formula	theory	remark	energy of the substitutional Ge above the most stable state of Ge there [eV]	energy of the pair of substitutional Ge and a vacancy on Ru sites above the most stable state of Ge there [eV]
bulk diffusion of Ge in Ru	r²SCAN	this method missed its lab check	0.00	2.39